Calculated properties

Experimentally, unstrained La2O3 (P-3m1) has a static permittivity of 30 (approximate). hexagonal La₂O₃ (P3̄m1, No. 164) ((112̄0) biaxial strain, ε = -1.5%) was studied in PBEsol, where its static k value equals 25.